Relaxed structures from a DFT study of interstitial O near the interface of amorphous HfO2 on amorphous Al2O3

They can include metastable forms and reference structures, such as a clean host or a free molecule. Learned potentials proposed many of the starting structures, and made any amorphous part.

A periodic cell (Al52Hf40O159, charge -2), relaxed in r2SCAN:
251
Lattice="11 0 0 0 11 0 0 0 23.3476" pbc="T T T"
Al 7.794 5.757 0.005
Al 3.319 7.177 0.011
O 0.772 4.533 0.148
Hf 0.056 6.569 0.263
Hf 1.204 9.516 0.327
Hf 4.716 2.322 0.446
O 2.433 0.182 0.514
O 9.689 3.092 0.507
O 3.77 5.467 0.516
O 7.123 7.276 0.641
Hf 8.183 1.855 0.813
Hf 4.517 10.008 0.967
Hf 8.062 8.973 1.093
O 1.758 7.621 1.155
O 10.032 8.223 1.159
O 4.432 7.839 1.32
O 8.608 10.994 1.457
O 7.487 4.984 1.596
O 1.008 1.955 1.674
O 6.308 9.851 1.814
Hf 5.36 5.835 1.854
O 4.4 1.162 2.003
O 5.069 3.772 1.958
O 10.189 5.636 2.009
Hf 0.075 3.78 2.155
O 0.86 9.886 2.325
O 7.035 1.763 2.575
O 3.418 9.935 2.634
Hf 2.348 0.734 2.76
O 1.64 4.434 3.043
Hf 2.885 7.994 3.072
Hf 10.64 8.39 3.157
O 8.423 9.056 3.175
O 3.889 6.274 3.308
Hf 8.43 5.26 3.352
Hf 7.35 10.913 3.412
O 9.539 3.469 3.518
O 6.583 6.461 3.488
Hf 5.285 2.622 3.662
O 1.146 7.221 3.678
O 3.471 1.834 4.129
O 9.405 6.967 4.159
O 7.08 3.951 4.331
O 1.249 0.846 4.429
O 8.972 0.566 4.461
O 4.504 4.222 4.603
Hf 2.602 5.138 4.631
Hf 7.444 7.93 4.733
O 6.36 9.737 4.759
O 3.194 8.515 4.95
O 10.738 9.176 4.984
O 6.469 1.502 5.073
Hf 8.381 2.501 5.053
Hf 10.763 0.122 5.495
O 1.891 3.482 5.549
Hf 5.695 5.544 5.64
O 7.733 6.028 5.729
O 5.747 7.572 5.868
O 4.181 0.215 6.001
O 1.28 6.022 6.026
Hf 2.654 1.61 6.129
O 10.01 5.038 6.079
Hf 10.484 7.143 6.075
Hf 4.591 9.24 6.083
O 10.27 2.089 6.185
O 8.571 8.559 6.231
O 3.783 5.878 6.429
O 1.394 10.998 6.818
O 4.332 2.771 6.95
O 8.049 3.141 6.904
Hf 0.59 4.066 6.989
Hf 5.604 1.187 7.21
O 0.875 8.179 7.286
O 9.866 10.608 7.406
O 7.689 0.794 7.477
O 6.249 4.984 7.498
Hf 8.402 5.077 7.48
Hf 7.888 9.805 7.573
Hf 2.495 6.918 7.67
O 5.848 10.074 7.7
O 1.595 2.41 7.81
O 9.592 6.861 7.85
O 3.657 8.657 7.875
Hf 9.372 1.78 8.1
O 1.545 5.204 8.345
Hf 0.612 9.896 8.343
O 10.016 3.786 8.409
O 3.769 0.69 8.509
Hf 4.876 4.023 8.653
O 5.88 2.253 8.934
O 10.994 0.806 9.33
O 4.049 5.902 9.269
O 8.298 9.164 9.343
O 8.319 5.464 9.511
Hf 4.275 9.934 9.5
Hf 2.196 1.577 9.578
O 2.074 10.27 9.733
O 3.181 3.442 9.755
O 1.976 7.22 9.831
Hf 9.335 7.292 9.872
O 10.87 8.712 9.897
O 8.8 2.141 9.974
O 5.754 8.425 10.017
Hf 2.133 5.188 10.28
O 5.784 4.107 10.517
O 5.852 10.962 10.453
O 0.679 3.842 10.586
Hf 9.431 4.017 10.577
Hf 4.614 7.033 10.866
Hf 5.514 2.01 10.964
O 3.66 1.212 11.091
O 10.409 6.055 11.053
Hf 7.219 9.611 11.099
O 3.565 8.805 11.176
Hf 10.266 0.755 11.271
Hf 1.469 8.765 11.269
O 1.289 1.469 11.548
O 8.255 7.796 11.488
O 8.465 0.018 11.772
O 3.151 5.971 11.965
O 10.098 2.62 12.083
O 8.114 4.399 12.086
O 6.049 6.361 12.122
O 0.104 10.082 12.131
Al 0.796 3.154 12.225
Al 6.241 4.502 12.241
O 6.876 1.861 12.432
Al 2.806 1.227 12.677
O 4.966 3.192 12.72
Al 10.709 6.259 12.793
O 1.097 7.417 12.834
Al 7.408 7.243 12.986
O 6.759 9.059 13.016
O 0.549 4.737 13.14
Al 8.268 1.286 13.345
O 2.193 10.565 13.31
O 2.146 2.869 13.373
O 4.385 0.658 13.521
O 9.051 6.325 13.594
Al 2.756 6.64 13.612
O 9.935 0.713 13.724
Al 5.648 1.862 13.872
Al 0.437 10.673 13.917
Al 8.393 4.525 13.985
O 6.651 4.596 14.04
O 3.573 8.236 13.985
Al 3.689 10.102 14.239
O 8.738 2.808 14.323
O 7.034 0.574 14.5
O 4.362 5.866 14.464
Al 6.836 9.828 14.63
Al 1.527 4.102 14.671
O 6.75 7.255 14.759
O 0.899 1.191 15.015
Al 10.292 2.111 14.983
Al 4.917 7.532 14.993
Al 5.314 4.553 15.134
O 1.952 5.864 15.053
O 10.866 9.621 15.225
O 5.219 9.508 15.326
O 10.9 3.794 15.44
O 5.242 2.742 15.452
O 8.225 9.203 15.572
O 3.239 10.945 15.763
O 8.495 5.189 15.851
Al 8.221 7.309 15.856
Al 2.289 1.415 16.029
O 2.488 3.263 15.978
O 9.993 7.091 16.229
O 9.675 1.199 16.36
Al 9.328 10.408 16.352
Al 10.289 5.195 16.473
Al 0.076 8.452 16.515
O 4.267 7.318 16.655
Al 2.36 6.297 16.788
O 5.835 4.921 16.879
Al 4.385 10.321 17.004
Al 5.553 2.334 17.176
O 1.649 7.943 17.156
Al 7.595 4.691 17.303
O 7.275 2.869 17.387
O 0.802 5.534 17.353
O 7.357 7.198 17.458
O 5.413 0.663 17.583
Al 8.533 1.658 17.573
O 10.35 9.688 17.643
O 8.021 10.985 17.61
O 2.569 1.598 17.745
Al 2.593 3.433 17.771
Al 5.602 7.599 17.772
O 3.231 5.197 17.929
O 9.71 4.417 18.016
O 5.475 9.294 18.026
O 2.952 10.106 18.168
O 4.46 3.169 18.428
Al 4.941 4.979 18.465
Al 6.752 10.364 18.634
Al 2.132 8.689 18.68
O 1.243 3.551 18.964
Al 0.23 5.029 19.012
O 7.652 5.164 19.037
O 9.158 2.075 19.141
Al 2.717 0.536 19.23
O 5.34 6.593 19.167
Al 7.991 7.059 19.241
Al 10.706 10.398 19.229
O 0.878 0.664 19.519
O 9.691 7.03 19.546
O 7.576 8.95 19.47
Al 8.861 3.885 19.579
O 0.717 9.031 19.697
O 3.08 7.938 19.931
O 1.108 6.286 19.966
O 6.717 0.471 20.124
Al 1.031 2.316 20.205
O 2.781 1.991 20.314
O 5.382 4.463 20.284
Al 4.001 3.226 20.385
O 9.478 10.806 20.402
Al 8.284 1.31 20.531
Al 0.011 7.604 20.469
O 3.813 10.659 20.516
O 10.311 4.251 20.562
Al 2.697 6.331 20.764
O 7.869 3.088 20.859
Al 5.747 6.13 20.979
O 7.264 7.044 20.981
O 2.998 4.552 21.11
Al 4.001 8.908 21.135
Al 7.252 8.787 21.181
Al 5.298 0.343 21.268
O 5.09 2.279 21.432
Al 6.413 3.528 21.646
O 5.667 9.409 21.585
O 4.337 6.991 21.71
O 0.507 2.429 21.914
Al 9.548 10.655 22.148
O 0.095 8.126 22.189
O 8.491 1.046 22.309
Al 10.397 3.892 22.355
O 6.423 5.141 22.41
O 1.953 6.369 22.415
O 8.389 9.338 22.436
O 9.454 5.568 22.727
O 3.127 8.986 22.767
Al 2.52 4.588 22.889
O 0.087 10.979 22.893
O 5.185 0.43 23.045
O 2.848 2.828 23.231
Al 1.372 1.574 23.285
O 6.645 2.764 23.299

A periodic cell (Al52Hf40O159, charge -2), relaxed in r2SCAN:
251
Lattice="11 0 0 0 11 0 0 0 23.3476" pbc="T T T"
Al 7.787 5.744 0.002
Al 3.317 7.177 0.02
O 0.769 4.529 0.154
Hf 0.054 6.569 0.269
Hf 1.202 9.52 0.334
Hf 4.713 2.304 0.444
O 2.429 0.184 0.52
O 9.686 3.085 0.509
O 3.771 5.467 0.524
O 7.12 7.268 0.635
Hf 8.18 1.85 0.801
Hf 4.518 10.002 0.983
Hf 8.058 8.966 1.083
O 1.752 7.625 1.167
O 10.031 8.225 1.162
O 4.433 7.84 1.328
O 8.612 10.99 1.445
O 7.482 4.983 1.601
O 1.011 1.959 1.688
O 6.316 9.846 1.813
Hf 5.36 5.836 1.865
O 4.413 1.147 2.006
O 5.069 3.765 1.952
O 10.184 5.633 2.01
Hf 0.084 3.787 2.165
O 0.852 9.905 2.326
O 7.048 1.765 2.572
O 3.414 9.936 2.651
Hf 2.363 0.747 2.775
O 1.639 4.45 3.067
Hf 2.88 8.001 3.1
Hf 10.631 8.427 3.161
O 8.441 9.064 3.17
O 3.886 6.28 3.309
Hf 8.441 5.275 3.351
Hf 7.379 10.918 3.407
O 9.558 3.483 3.533
O 6.594 6.471 3.496
Hf 5.303 2.633 3.658
O 1.129 7.254 3.702
O 3.479 1.874 4.123
O 9.421 6.986 4.165
O 7.108 3.961 4.339
O 8.998 0.57 4.466
O 1.29 0.83 4.46
O 4.545 4.247 4.592
Hf 2.64 5.125 4.643
Hf 7.469 7.947 4.743
O 6.377 9.748 4.739
O 3.219 8.493 4.981
O 10.76 9.186 5.009
O 6.495 1.527 5.081
Hf 8.419 2.51 5.06
Hf 10.795 0.131 5.53
O 1.923 3.488 5.57
Hf 5.738 5.557 5.647
O 7.768 6.044 5.728
O 4.222 0.235 5.933
O 5.771 7.585 5.876
O 1.359 6.045 6.042
O 10.076 5.082 6.088
Hf 10.573 7.17 6.067
Hf 4.62 9.265 6.096
Hf 2.685 1.606 6.164
O 10.3 2.096 6.184
O 8.579 8.602 6.237
O 3.842 5.849 6.483
O 1.41 0.016 6.862
O 4.366 2.815 6.916
O 8.117 3.188 6.904
Hf 0.655 4.131 7.014
Hf 5.652 1.211 7.148
O 0.948 8.189 7.322
O 7.744 0.841 7.436
O 9.906 10.632 7.447
O 6.309 4.996 7.506
Hf 8.456 5.121 7.475
Hf 7.925 9.848 7.579
Hf 2.603 6.968 7.71
O 5.896 10.135 7.663
O 1.614 2.462 7.826
O 9.646 6.912 7.84
O 3.711 8.72 7.902
Hf 9.418 1.817 8.097
O 3.746 0.733 8.376
O 10.082 3.825 8.413
O 1.557 5.301 8.398
Hf 0.638 9.881 8.399
Hf 4.9 4.028 8.594
O 5.923 2.296 8.869
O 4.148 5.881 9.278
O 0.024 0.853 9.369
O 8.364 9.207 9.351
O 8.372 5.496 9.505
Hf 2.197 1.567 9.559
Hf 4.289 10.099 9.569
O 2.086 10.326 9.743
O 3.248 3.42 9.783
O 2.283 7.278 9.928
Hf 9.407 7.344 9.868
O 8.84 2.202 9.974
O 5.74 8.52 10.03
O 10.98 8.671 9.953
Hf 2.243 5.19 10.293
O 5.998 0.035 10.355
Hf 9.544 4.088 10.541
O 0.732 3.916 10.623
O 5.822 4.069 10.571
Hf 4.503 7.178 10.841
O 3.763 1.006 10.909
Hf 5.577 2.006 10.907
O 10.424 6.083 11.056
Hf 7.259 9.627 11.08
Hf 10.23 0.85 11.284
O 3.618 8.988 11.274
O 8.314 7.849 11.484
Hf 1.531 8.93 11.484
O 1.447 1.58 11.585
O 8.403 0.142 11.758
O 3.195 5.923 11.999
O 6.072 6.471 12.037
O 10.139 2.675 12.097
O 8.241 4.5 12.072
Al 6.465 4.717 12.058
O 10.998 10.175 12.085
Al 0.809 3.23 12.268
Al 3.103 1.662 12.549
O 6.807 2.021 12.494
O 4.547 2.755 12.609
Al 10.669 6.299 12.802
O 1.093 7.399 12.831
Al 7.417 7.323 12.97
O 6.782 9.088 13.005
O 0.444 4.776 13.207
O 2.003 10.084 13.313
Al 8.192 1.307 13.354
O 2.124 3.018 13.432
O 4.218 0.509 13.514
O 9 6.405 13.623
Al 2.746 6.571 13.623
O 9.854 0.714 13.736
Al 5.527 1.721 13.843
O 6.564 4.504 13.86
Al 0.374 10.644 13.91
Al 8.354 4.526 13.981
O 3.602 8.126 13.96
Al 3.542 9.98 14.206
O 8.7 2.814 14.323
O 6.927 0.545 14.447
O 4.335 5.788 14.482
Al 6.767 9.801 14.64
Al 1.471 4.125 14.73
O 6.709 7.221 14.728
O 0.888 1.168 14.925
Al 10.26 2.094 14.964
Al 4.896 7.458 15.001
Al 5.316 4.497 15.088
O 1.924 5.864 15.085
O 10.766 9.614 15.238
O 5.163 9.458 15.335
O 5.207 2.694 15.388
O 10.857 3.763 15.48
O 8.162 9.184 15.574
O 3.136 10.857 15.746
O 8.435 5.165 15.809
Al 8.188 7.287 15.82
Al 2.246 1.372 16.002
O 2.439 3.229 15.997
O 9.954 7.064 16.232
Al 9.3 10.38 16.339
O 9.67 1.176 16.354
Al 10.253 5.182 16.473
Al 0.035 8.432 16.519
O 4.236 7.27 16.663
O 5.817 4.863 16.841
Al 2.336 6.28 16.812
Al 4.341 10.279 16.966
Al 5.525 2.309 17.135
O 1.614 7.928 17.159
Al 7.579 4.66 17.297
O 7.252 2.836 17.355
O 0.76 5.524 17.366
O 7.326 7.161 17.435
O 5.37 0.635 17.519
Al 8.52 1.639 17.559
O 7.988 10.974 17.586
O 2.53 1.553 17.728
O 10.31 9.664 17.652
Al 2.561 3.388 17.778
Al 5.575 7.581 17.77
O 3.196 5.162 17.944
O 9.646 4.405 17.996
O 5.442 9.274 18.022
O 2.934 10.075 18.173
O 4.444 3.136 18.406
Al 4.917 4.947 18.441
Al 6.725 10.342 18.612
Al 2.103 8.669 18.685
O 1.195 3.524 18.958
Al 0.193 5.015 19.019
O 7.607 5.139 19.032
O 9.135 2.058 19.13
Al 2.697 0.51 19.222
O 5.314 6.562 19.152
Al 7.972 7.036 19.221
Al 10.682 10.376 19.229
O 7.566 8.931 19.444
O 0.858 0.636 19.53
O 9.674 6.986 19.532
Al 8.823 3.864 19.576
O 0.685 9.005 19.697
O 3.054 7.92 19.935
O 1.085 6.258 19.982
O 6.689 0.454 20.101
Al 1.011 2.292 20.205
O 2.764 1.982 20.289
O 5.356 4.441 20.277
Al 3.982 3.213 20.386
O 9.452 10.789 20.396
Al 8.258 1.288 20.518
Al 10.984 7.577 20.47
O 3.787 10.646 20.52
O 10.272 4.234 20.558
O 7.833 3.06 20.843
Al 2.68 6.315 20.77
Al 5.732 6.112 20.963
O 7.247 7.033 20.96
O 2.98 4.537 21.119
Al 3.986 8.893 21.133
Al 7.242 8.776 21.159
Al 5.28 0.322 21.261
O 5.066 2.261 21.437
Al 6.39 3.513 21.639
O 5.656 9.397 21.559
O 4.329 6.98 21.706
O 0.503 2.426 21.917
Al 9.537 10.646 22.143
O 0.076 8.108 22.186
O 8.477 1.037 22.298
Al 10.391 3.889 22.357
O 6.423 5.13 22.393
O 1.95 6.366 22.427
O 8.374 9.327 22.424
O 9.451 5.561 22.73
O 3.125 8.981 22.773
Al 2.519 4.585 22.899
O 0.078 10.97 22.888
O 5.181 0.41 23.041
O 2.844 2.824 23.242
Al 1.369 1.577 23.295
O 6.636 2.756 23.293

A periodic cell (Al52Hf40O159, charge -2), relaxed in r2SCAN:
251
Lattice="11 0 0 0 11 0 0 0 23.3476" pbc="T T T"
Al 3.304 7.184 0.016
O 0.762 4.54 0.151
Hf 0.049 6.58 0.251
Hf 1.208 9.529 0.323
Hf 4.721 2.321 0.431
O 2.437 0.196 0.515
O 9.676 3.103 0.519
O 3.758 5.482 0.534
O 7.085 7.277 0.648
Hf 8.185 1.849 0.792
Hf 4.519 10.009 0.967
Hf 8.048 8.969 1.099
O 1.739 7.634 1.172
O 10.013 8.221 1.16
O 4.422 7.854 1.322
O 8.598 10.988 1.458
O 7.496 5.006 1.588
O 1.008 1.963 1.677
Hf 5.377 5.854 1.837
O 6.302 9.851 1.836
O 5.088 3.781 1.941
O 4.416 1.17 1.999
O 10.201 5.649 2.015
Hf 0.088 3.794 2.151
O 0.854 9.907 2.321
O 7.059 1.778 2.578
O 3.418 9.951 2.64
Hf 2.371 0.759 2.754
O 1.654 4.448 3.046
Hf 2.894 8.014 3.086
Hf 10.652 8.406 3.141
O 8.44 9.068 3.179
Hf 8.45 5.282 3.331
O 3.905 6.297 3.307
Hf 7.375 10.926 3.406
O 9.56 3.491 3.522
O 6.6 6.477 3.498
Hf 5.311 2.645 3.647
O 1.156 7.247 3.708
O 3.498 1.862 4.124
O 9.424 6.987 4.16
O 7.109 3.976 4.333
O 1.288 0.862 4.434
O 8.997 0.586 4.457
O 4.542 4.25 4.589
Hf 2.641 5.149 4.613
Hf 7.475 7.949 4.742
O 6.403 9.763 4.781
Hf 8.413 2.525 5.045
O 3.234 8.522 4.969
O 10.761 9.195 4.978
O 6.495 1.54 5.086
Hf 10.791 0.141 5.48
O 1.937 3.498 5.545
Hf 5.737 5.564 5.637
O 7.767 6.053 5.742
O 5.777 7.593 5.881
O 4.226 0.249 5.981
O 1.344 6.04 6.026
Hf 2.686 1.621 6.133
O 10.063 5.073 6.069
Hf 10.549 7.168 6.051
Hf 4.628 9.272 6.098
O 10.311 2.109 6.166
O 8.606 8.582 6.236
O 3.837 5.871 6.457
O 1.425 0.027 6.815
O 4.375 2.823 6.934
O 8.11 3.178 6.902
Hf 0.653 4.121 6.973
Hf 5.653 1.22 7.188
O 0.935 8.2 7.279
O 9.906 10.637 7.406
O 7.735 0.834 7.461
O 6.303 5.001 7.509
Hf 8.452 5.112 7.472
Hf 7.922 9.839 7.559
Hf 2.576 6.968 7.671
O 5.889 10.137 7.694
O 1.635 2.463 7.812
O 9.654 6.887 7.838
O 3.699 8.718 7.894
Hf 9.427 1.799 8.073
Hf 0.658 9.914 8.333
O 10.095 3.819 8.385
O 1.573 5.275 8.364
O 3.765 0.754 8.451
Hf 4.896 4.025 8.589
O 5.899 2.292 8.936
O 0.041 0.837 9.331
O 4.117 5.893 9.264
O 8.347 9.185 9.326
O 8.386 5.482 9.518
Hf 2.192 1.609 9.58
Hf 4.293 10.081 9.555
O 2.091 10.317 9.726
O 3.277 3.429 9.81
O 8.882 2.182 9.95
O 2.187 7.29 9.863
Hf 9.42 7.323 9.854
O 10.961 8.704 9.889
O 5.746 8.533 10.001
Hf 2.209 5.208 10.269
O 5.938 0.053 10.426
Hf 9.636 4.029 10.493
O 0.803 3.798 10.569
O 5.808 4.093 10.579
Hf 4.543 7.161 10.815
O 3.687 1.054 11.027
Hf 5.473 2.048 10.986
O 10.552 6.071 10.99
Hf 7.256 9.643 11.066
O 3.597 8.937 11.243
Hf 10.289 0.798 11.275
Hf 1.508 8.855 11.323
O 8.391 7.874 11.488
O 1.359 1.475 11.572
O 8.45 0.108 11.737
Al 6.674 4.83 11.868
O 3.178 5.982 11.937
O 6.162 6.536 11.94
O 8.388 4.513 12.018
O 10.168 2.662 12.053
O 0.079 10.103 12.114
Al 0.861 3.155 12.251
O 6.804 1.929 12.465
Al 2.899 1.195 12.685
O 4.598 2.873 12.846
Al 10.712 6.264 12.765
O 1.104 7.434 12.825
Al 7.48 7.351 12.966
O 6.815 9.086 12.991
O 0.605 4.768 13.122
Al 8.245 1.284 13.3
O 2.167 10.486 13.309
O 4.428 0.397 13.441
O 2.097 2.828 13.476
O 6.583 4.552 13.644
O 9.05 6.368 13.598
Al 2.687 6.595 13.583
O 9.937 0.744 13.665
Al 5.648 1.573 13.898
Al 0.419 10.674 13.932
Al 8.329 4.52 13.984
O 3.606 8.116 14.007
Al 4.967 4.076 14.152
O 8.696 2.805 14.274
O 4.272 5.673 14.282
Al 3.669 9.98 14.273
O 7.066 0.487 14.45
Al 6.789 9.755 14.649
Al 1.486 4.099 14.724
O 6.717 7.201 14.687
Al 10.247 2.096 14.967
Al 4.906 7.236 14.952
O 0.844 1.159 15.051
O 1.924 5.864 15.078
O 10.812 9.578 15.196
O 5.276 2.682 15.287
O 10.837 3.791 15.42
O 5.188 9.531 15.359
O 8.183 9.128 15.578
O 3.2 10.966 15.728
O 8.389 5.169 15.818
Al 8.177 7.237 15.84
O 2.454 3.263 16.027
Al 2.234 1.407 16.059
O 9.952 7.045 16.233
O 9.598 1.143 16.304
Al 9.287 10.35 16.337
Al 10.235 5.172 16.484
Al 0.049 8.411 16.5
O 4.31 7.168 16.618
Al 2.323 6.263 16.817
Al 4.412 10.444 16.97
Al 5.549 2.594 17.091
O 5.747 4.617 17.08
O 1.642 7.931 17.139
Al 7.494 4.672 17.317
O 7.345 2.843 17.359
O 0.755 5.513 17.357
O 7.296 7.121 17.433
O 5.351 0.857 17.463
Al 8.512 1.596 17.571
O 10.332 9.655 17.622
O 8.003 10.92 17.619
O 2.447 1.579 17.776
Al 2.546 3.418 17.832
Al 5.568 7.615 17.769
O 9.69 4.391 18.014
O 3.14 5.232 18.036
O 5.461 9.341 17.99
O 2.961 10.115 18.152
O 4.291 3.159 18.54
Al 4.85 4.974 18.535
Al 2.134 8.699 18.656
Al 6.777 10.295 18.672
O 1.191 3.533 19.011
Al 0.186 5.011 19.025
O 9.167 2.014 19.137
O 7.66 5.151 19.063
Al 2.68 0.522 19.242
O 5.334 6.613 19.188
Al 10.677 10.362 19.214
Al 7.955 6.993 19.256
O 9.659 7.039 19.542
O 7.525 8.867 19.48
O 0.833 0.624 19.552
Al 8.831 3.835 19.554
O 0.707 9.008 19.669
O 3.053 7.923 19.921
O 1.058 6.26 19.994
O 6.701 0.421 20.124
Al 0.982 2.278 20.226
O 5.349 4.463 20.316
O 2.719 1.941 20.386
Al 3.94 3.192 20.393
O 9.435 10.733 20.388
Al 8.266 1.274 20.521
Al 10.986 7.601 20.459
O 3.798 10.632 20.516
O 10.248 4.231 20.573
O 7.81 3.036 20.811
Al 2.66 6.314 20.753
Al 5.72 6.121 20.998
O 7.262 7.001 21.038
O 2.968 4.543 21.129
Al 3.982 8.886 21.132
Al 7.231 8.747 21.205
Al 5.276 0.324 21.263
O 5.059 2.26 21.436
Al 6.381 3.518 21.622
O 5.649 9.383 21.597
O 4.312 6.992 21.717
O 0.477 2.43 21.937
Al 9.549 10.621 22.133
O 0.077 8.138 22.181
O 8.513 1.033 22.295
Al 10.38 3.895 22.358
O 6.386 5.118 22.436
O 1.939 6.38 22.424
O 8.368 9.325 22.447
O 9.445 5.579 22.734
O 3.112 8.99 22.771
Al 2.514 4.597 22.901
O 0.082 10.97 22.884
O 5.193 0.42 23.044
Al 1.378 1.589 23.284
O 6.65 2.747 23.279
O 2.845 2.839 23.252
Al 7.774 5.771 23.325
